Calculated properties

PET-MAD corrected by r²SCAN, by classical dynamics gives Ga$_{16}$Ni$_7$Ti$_6$ [Fm$\bar{3}$m] (temperature: 1200) an average coefficient of linear thermal expansion between 300 K and 1200 K from MD simulations using a DFT-corrected machine-learning potential of 17.9 10⁻⁶/K.